First-principles data

Q: What does r²SCAN give for hexagonal Cr2N3W (space group P63/mmc)?
A: The shear modulus is 167.4 GPa and the Young's modulus is 416 GPa.

Q: What does GW (G0W0 from r²SCAN) give for monoclinic Al2MgN4Si (space group Pc)?
A: The calculated band gap is 6.20 eV.

Q: What does PBEsol+DMFT at 600 K with a fixed double counting give for Fe5Co4Ge (space group R-3m) (double counting: fixed, bands: pbesol, kelvin: 600)?
A: The magnetic ions' share of the states at the poorer edge of the gap by DMFT, taken as 0 if there is no gap or a wide band sets it is 0.00 % and the mean lasting moment of the Fe atoms by DMFT is 2.28 μB.

Task: estimate the r²SCAN result for hexagonal CMnRe3 (space group P63mc).
Answer: largest atomic moment 3.53 μB, magnetisation 0.00 T, size of the spin polarisation at Fermi level 0.00 % and lead of parallel spins over the best other order -68 meV per magnetic atom

Q: What does r²SCAN give for orthorhombic Ga3N4Sc (space group Pmn21)?
A: The density is 5.33 g/cm³, the energy above competing phases is 112 meV/atom and the cohesive energy is 4.89 eV/atom.

Task: estimate the r²SCAN result for orthorhombic Ag3Bi2Cs3 (space group Cmce).
Answer: magnetic moment 0.00 μB/atom

Q: What does r²SCAN give for trigonal InN2TiW (space group P-3m1) (spin-restricted)?
A: The density is 9.67 g/cm³, the cohesive energy is 5.83 eV/atom and the states at Fermi level is 0.337 per eV per atom.

Q: What does HSE06 give for orthorhombic Mg2O3V (space group Fddd)?
A: The calculated least direct gap is 3.41 eV, the density is 4.31 g/cm³ and the energy above competing phases is -9 meV/atom.

Task: estimate the r²SCAN+U result for monoclinic IrNi3O5 (space group C2/m).
Answer: volume 10.2 Å³/atom

Task: estimate the r²SCAN result for tetragonal O6Pd2V (space group P42/mnm).
Answer: bulk modulus 233 GPa

Q: What does PBEsol+DMFT at 600 K with a fixed double counting give for orthorhombic FePd5Si3 (space group Amm2) (double counting: fixed, bands: pbesol, kelvin: 600)?
A: The magnetic ions' share of the states at the poorer edge of the gap by DMFT, taken as 0 if there is no gap or a wide band sets it is 0.00 %.

Task: estimate the r²SCAN+rVV10 result for orthorhombic Cd2SeTe (space group Pmc21).
Answer: volume 31.4 Å³/atom

Q: What does r²SCAN+rVV10 give for Cu2O (space group Pn-3m)?
A: The density is 6.28 g/cm³ and the cohesive energy is 4.19 eV/atom.
As measured, it has a density of 6.14 g/cm³ (298 K) and a cohesive energy of 1094.4 kJ/mol (standard enthalpy of atomisation at 298 K).

Q: What does r²SCAN give for hexagonal InLa3PdS7 (space group P63)?
A: The largest atomic moment is 0.82 μB, the magnetisation is 0.08 T and the lead of parallel spins over the best other order is 1 meV per magnetic atom.

Task: estimate the r²SCAN+rVV10 result for W2Te3 (space group Cm).
Answer: volume 25.1 Å³/atom

Task: estimate the r²SCAN result for Sn7Ge3 (space group P-1).
Answer: volume 31.3 Å³/atom

Task: estimate the r²SCAN result for Cu4SnTe4 (space group C2/m).
Answer: density 6.64 g/cm³, energy above competing phases 37 meV/atom, cohesive energy 3.22 eV/atom and states at Fermi level 0.46 per eV per atom

Task: estimate the r²SCAN result for the (010) surface of orthorhombic CsSrI3 (cesium strontium iodide) (space group Cmcm).
Answer: surface energy 0.20 J/m2

Q: What does r²SCAN give for cubic FeHf (space group Pm-3m)?
A: The formation energy is -0.13 eV/atom.

Q: What does r²SCAN+rVV10 give for Zn2HfGeO6 (space group P21/c)?
A: The formation energy is -2.37 eV/atom.

Q: What does PBEsol+DMFT at 600 K with a fixed double counting, paramagnetic give for tetragonal Fe4Si2TiZn (space group P4/mmm) (double counting: fixed, bands: pbesol, kelvin: 600)?
A: The paramagnet's gap by DMFT is 0.0 eV, the mass enhancement by DMFT is 1.52, the electronic heat capacity coefficient γ by DMFT, per formula unit is 27.0 mJ/(mol K²), the paramagnet's largest lasting local moment along one axis by DMFT is 0.32 μB and the largest instantaneous local moment along one axis by DMFT is 1.68 μB.

Q: What does r²SCAN give for orthorhombic CuFe2S2Se2Tl (space group Ccc2)?
A: The bulk modulus is 23 GPa.

Q: What does r²SCAN+rVV10 give for rhombohedral MoN4Si2 (space group R3m)?
A: The density is 4.81 g/cm³, the energy above competing phases is -57 meV/atom and the cohesive energy is 6.13 eV/atom.

Task: estimate the r²SCAN result for BaCaSn (space group Pnma).
Answer: magnetic moment 0.00 μB/atom